first intermediate in the cleavage of the Ga–P bond of the GaP cluster model Ga(OH)2(H2O)-PH2 by HF in aqueous solution, 4 further explicit waters, etchant at 1 mol/L, a path on which the metal first binds the new group; at this point: with the bond whole and no new group other than water on the metal
functional: B3LYP-D4/C-PCM
Ga–P distance to the leaving group: 2.416 Å